Crystal; Symmetry; Functional; Remark; Result
Sr₄MnPdO₈; Cmmm; r²SCAN; -; "elongation of the equilibrium crystal habit 1.01; degree of flatness of the equilibrium particle shape 1.44; fractional area of the dominant set of symmetry-equivalent faces on the Wulff polyhedron 44 %; mean specific surface energy of the Wulff polyhedron 0.939 J/m2; formation energy ΔE_f for a 5 nm crystallite -2.288 eV per atom; ECS sphericity 0.85"
Zr₁₀In₃Sb₃; P-62m; r²SCAN; -; "elongation of the equilibrium crystal habit 1; degree of flatness of the equilibrium particle shape 1.05; fractional area of the dominant set of symmetry-equivalent faces on the Wulff polyhedron 32.7 %; mean specific surface energy of the Wulff polyhedron 1.55 J/m2; formation energy ΔE_f for a 5 nm crystallite -0.335 eV per atom; ECS sphericity 0.97"
Zr2Si; I4/mcm; r²SCAN; -; "elongation of the equilibrium crystal habit 1; degree of flatness of the equilibrium particle shape 1.06; mean specific surface energy of the Wulff polyhedron 2.101 J/m2; formation energy ΔE_f for a 5 nm crystallite -0.509 eV per atom; ECS sphericity 0.96"
RbHgSb; P6₃/mmc; r2SCAN+rVV10; -; "elongation of the equilibrium crystal habit 1; degree of flatness of the equilibrium particle shape 1.12; mean specific surface energy of the Wulff polyhedron 0.394 J/m2; formation energy ΔE_f for a 5 nm crystallite -0.342 eV per atom; ECS sphericity 0.94"
D022-TiGa3; I4/mmm; r²SCAN; -; "elongation of the equilibrium crystal habit 1.09; degree of flatness of the equilibrium particle shape 1; fractional area of the dominant set of symmetry-equivalent faces on the Wulff polyhedron 35 %; mean specific surface energy of the Wulff polyhedron 1.406 J/m2; formation energy ΔE_f for a 5 nm crystallite -0.228 eV per atom; ECS sphericity 0.96"
Cs₂RuO₄; Pnma; r²SCAN; -; "elongation of the equilibrium crystal habit 1.05; degree of flatness of the equilibrium particle shape 1.103; mean specific surface energy of the Wulff polyhedron 0.23 J/m2; formation energy ΔE_f for a 5 nm crystallite -1.459 eV per atom"
L12 Ni₃Ge; -; r²SCAN; -; "elongation of the equilibrium crystal habit 1; degree of flatness of the equilibrium particle shape 1; mean specific surface energy of the Wulff polyhedron 1.94 J/m2; formation energy ΔE_f for a 5 nm crystallite -0.072 eV per atom; ECS sphericity 0.93"
Bi2MnScO6; C2/c; r²SCAN; -; "elongation of the equilibrium crystal habit 1.13; degree of flatness of the equilibrium particle shape 1; fractional area of the dominant set of symmetry-equivalent faces on the Wulff polyhedron 39 %; mean specific surface energy of the Wulff polyhedron 0.90 J/m2; formation energy ΔE_f for a 5 nm crystallite -2.005 eV per atom; ECS sphericity 0.928"
NaCuZrSe₃; Pnma; r²SCAN; -; "elongation of the equilibrium crystal habit 1.17; degree of flatness of the equilibrium particle shape 1.63; fractional area of the dominant set of symmetry-equivalent faces on the Wulff polyhedron 32 %; mean specific surface energy of the Wulff polyhedron 0.393 J/m2; formation energy ΔE_f for a 5 nm crystallite -1.177 eV per atom; ECS sphericity 0.89"
CeCr₂B₆; Immm; r²SCAN; -; "elongation of the equilibrium crystal habit 1.17; degree of flatness of the equilibrium particle shape 1.112; fractional area of the dominant set of symmetry-equivalent faces on the Wulff polyhedron 44 %; mean specific surface energy of the Wulff polyhedron 2.66 J/m2; formation energy ΔE_f for a 5 nm crystallite -0.388 eV per atom; ECS sphericity 0.94"
NaAgBi; P-6m2; r²SCAN; -; "elongation of the equilibrium crystal habit 1; degree of flatness of the equilibrium particle shape 1.617; mean specific surface energy of the Wulff polyhedron 0.40 J/m2; formation energy ΔE_f for a 5 nm crystallite -0.135 eV per atom; ECS sphericity 0.90"
SnTa₂O₆; C2/c; r²SCAN; -; "elongation of the equilibrium crystal habit 1.04; degree of flatness of the equilibrium particle shape 1.63; fractional area of the dominant set of symmetry-equivalent faces on the Wulff polyhedron 42 %; mean specific surface energy of the Wulff polyhedron 0.70 J/m2; formation energy ΔE_f for a 5 nm crystallite -2.665 eV per atom; ECS sphericity 0.861"
SmCuSn; P6₃mc; r²SCAN; -; "elongation of the equilibrium crystal habit 1; degree of flatness of the equilibrium particle shape 1.19; mean specific surface energy of the Wulff polyhedron 1.21 J/m2; formation energy ΔE_f for a 5 nm crystallite -0.461 eV per atom; ECS sphericity 0.94"
Y₄N₃; R-3m; r2SCAN+D4; -; "elongation of the equilibrium crystal habit 1; degree of flatness of the equilibrium particle shape 1.12; mean specific surface energy of the Wulff polyhedron 1.26 J/m2; formation energy ΔE_f for a 5 nm crystallite -1.527 eV per atom"
Ti₃C₂As; P6₃/mmc; r²SCAN; -; "elongation of the equilibrium crystal habit 1.01; degree of flatness of the equilibrium particle shape 1; fractional area of the dominant set of symmetry-equivalent faces on the Wulff polyhedron 43 %; mean specific surface energy of the Wulff polyhedron 1.798 J/m2; formation energy ΔE_f for a 5 nm crystallite -0.831 eV per atom; ECS sphericity 0.91"
Zr7N8; P-1; r²SCAN; -; "elongation of the equilibrium crystal habit 1.01; degree of flatness of the equilibrium particle shape 1.037; fractional area of the dominant set of symmetry-equivalent faces on the Wulff polyhedron 30 %; mean specific surface energy of the Wulff polyhedron 1.47 J/m2; formation energy ΔE_f for a 5 nm crystallite -1.716 eV per atom; ECS sphericity 0.83"
InNbO4; P2/c; r²SCAN; -; "elongation of the equilibrium crystal habit 1.27; degree of flatness of the equilibrium particle shape 1.15; fractional area of the dominant set of symmetry-equivalent faces on the Wulff polyhedron 36 %; mean specific surface energy of the Wulff polyhedron 1.077 J/m2; formation energy ΔE_f for a 5 nm crystallite -2.402 eV per atom; ECS sphericity 0.90"
Hf₂Ti₃Ge₄; P2₁/c; r2SCAN+rVV10; -; "elongation of the equilibrium crystal habit 1; degree of flatness of the equilibrium particle shape 1.055; fractional area of the dominant set of symmetry-equivalent faces on the Wulff polyhedron 18 %; mean specific surface energy of the Wulff polyhedron 2.14 J/m2; formation energy ΔE_f for a 5 nm crystallite -0.568 eV per atom; ECS sphericity 0.96"
Ca₂Au₂Hg; P4/mbm; r2SCAN+rVV10; -; "elongation of the equilibrium crystal habit 1; degree of flatness of the equilibrium particle shape 1.05; fractional area of the dominant set of symmetry-equivalent faces on the Wulff polyhedron 40 %; mean specific surface energy of the Wulff polyhedron 0.84 J/m2; formation energy ΔE_f for a 5 nm crystallite -0.564 eV per atom; ECS sphericity 0.95"
HfPtGe; Pnma; r²SCAN; -; "elongation of the equilibrium crystal habit 1.07; degree of flatness of the equilibrium particle shape 1.076; fractional area of the dominant set of symmetry-equivalent faces on the Wulff polyhedron 32 %; mean specific surface energy of the Wulff polyhedron 1.65 J/m2; formation energy ΔE_f for a 5 nm crystallite -0.737 eV per atom; ECS sphericity 0.93"
Pt₃In₂Sb; Cmcm; r2SCAN+rVV10; -; "elongation of the equilibrium crystal habit 1.34; degree of flatness of the equilibrium particle shape 1.01; mean specific surface energy of the Wulff polyhedron 1.356 J/m2; formation energy ΔE_f for a 5 nm crystallite -0.370 eV per atom; ECS sphericity 0.94"
zinc-blende GaBi; -; r2SCAN+rVV10; -; "elongation of the equilibrium crystal habit 1; degree of flatness of the equilibrium particle shape 1; mean specific surface energy of the Wulff polyhedron 0.535 J/m2; formation energy ΔE_f for a 5 nm crystallite 0.141 eV per atom; ECS sphericity 0.92"
Y₃N₂; R-3m; r2SCAN+D4; -; "elongation of the equilibrium crystal habit 1; degree of flatness of the equilibrium particle shape 1.17; mean specific surface energy of the Wulff polyhedron 1.18 J/m2; formation energy ΔE_f for a 5 nm crystallite -1.401 eV per atom"
Mn3FeS6; R-3; r2SCAN+rVV10; -; "elongation of the equilibrium crystal habit 1; degree of flatness of the equilibrium particle shape 1.24; mean specific surface energy of the Wulff polyhedron 0.59 J/m2; formation energy ΔE_f for a 5 nm crystallite -0.728 eV per atom; ECS sphericity 0.90"
Ta₂PtSe₇; C2/m; r2SCAN+D4; -; "elongation of the equilibrium crystal habit 1.44; degree of flatness of the equilibrium particle shape 2.9; fractional area of the dominant set of symmetry-equivalent faces on the Wulff polyhedron 63 %; mean specific surface energy of the Wulff polyhedron 0.29 J/m2; formation energy ΔE_f for a 5 nm crystallite -0.651 eV per atom; ECS sphericity 0.68"
ScZr₇; Immm; r²SCAN; -; "elongation of the equilibrium crystal habit 1.01; degree of flatness of the equilibrium particle shape 1.03; fractional area of the dominant set of symmetry-equivalent faces on the Wulff polyhedron 23.8 %; mean specific surface energy of the Wulff polyhedron 1.75 J/m2; formation energy ΔE_f for a 5 nm crystallite 0.325 eV per atom; ECS sphericity 0.96"
YFe5B2; Immm; r²SCAN; -; "elongation of the equilibrium crystal habit 1; degree of flatness of the equilibrium particle shape 1.02; fractional area of the dominant set of symmetry-equivalent faces on the Wulff polyhedron 30 %; mean specific surface energy of the Wulff polyhedron 2.34 J/m2; formation energy ΔE_f for a 5 nm crystallite -0.001 eV per atom; ECS sphericity 0.96"
epsilon-Cu3Sb; Pmmn; r²SCAN; with most of the surface rearranged; "elongation of the equilibrium crystal habit 1.27; degree of flatness of the equilibrium particle shape 1.32; fractional area of the dominant set of symmetry-equivalent faces on the Wulff polyhedron 38 %; mean specific surface energy of the Wulff polyhedron 0.443 J/m2; formation energy ΔE_f for a 5 nm crystallite 0.156 eV per atom; ECS sphericity 0.88"
Lu3Ru2Cd; P4/mmm; r2SCAN+rVV10; -; "elongation of the equilibrium crystal habit 1; degree of flatness of the equilibrium particle shape 1.5; fractional area of the dominant set of symmetry-equivalent faces on the Wulff polyhedron 32 %; mean specific surface energy of the Wulff polyhedron 1.63 J/m2; formation energy ΔE_f for a 5 nm crystallite -0.228 eV per atom; ECS sphericity 0.92"
ZrMnNi; Amm2; r²SCAN; -; "elongation of the equilibrium crystal habit 1.03; degree of flatness of the equilibrium particle shape 1.04; mean specific surface energy of the Wulff polyhedron 2.02 J/m2; formation energy ΔE_f for a 5 nm crystallite -0.059 eV per atom; ECS sphericity 0.97"
KLiZnP₂O₇; P2₁/c; r²SCAN; -; "elongation of the equilibrium crystal habit 1.37; degree of flatness of the equilibrium particle shape 1.15; fractional area of the dominant set of symmetry-equivalent faces on the Wulff polyhedron 34 %; mean specific surface energy of the Wulff polyhedron 0.542 J/m2; formation energy ΔE_f for a 5 nm crystallite -2.333 eV per atom"
Y2AsO; Pmmn; r²SCAN; -; "elongation of the equilibrium crystal habit 1.01; degree of flatness of the equilibrium particle shape 1.23; fractional area of the dominant set of symmetry-equivalent faces on the Wulff polyhedron 35 %; mean specific surface energy of the Wulff polyhedron 1.079 J/m2; formation energy ΔE_f for a 5 nm crystallite -2.297 eV per atom; ECS sphericity 0.94"